formula & system & theory & remark & free-surface segregation energy from a substitutional site in bulk W (negative if bound) (solute left where the cleavage finds it) [eV] \\
\hline
chlorine solute at the Σ3[1$\bar{1}$0](112) symmetrical tilt grain boundary in body-centered cubic tungsten & solute coverage of one atom per 0.74 nm² & r2SCAN & not checked against measurements & -6.76 \\